Computed values

According to r2SCAN+rVV10, a surface Ru atom (bonded to H and 9 Ru, and to O of the adsorbate; level with the adsorbate-free surface's top heavy atom) beside intact adsorbed O3 on 1 ML H(fcc)/Ru(0001) (adsorbate coverage of 0.99 per nm²) (remark: at best metastable, as a reacted form is lower; a bond of the surface opens) has a d(Ru–H) of 1.94 Å, a minimum Ru–Ru bond length of 2.60 Å, a longest Ru–Ru bond of 2.78 Å and a Ru–O bond length to the adsorbate of 2.02 Å. At the r2SCAN+rVV10 level, a surface Ru atom (bonded to H, 6 Al and 4 Ru, and to C and Al of the adsorbate; 0.2 Å above the adsorbate-free surface's top heavy atom) beside intact adsorbed AlEt3 on bare RuAl(110) (coverage 1.00 per nm²) shows a d(Ru–H) of 2.02 Å, a Ru-Al bond length (min) of 2.56 Å, a length of the longest ruthenium–aluminum bond of 2.69 Å, a minimum Ru–Ru bond length of 2.93 Å, a longest Ru–Ru bond of 3.13 Å and a Ru–C bond length to the adsorbate of 2.52 Å.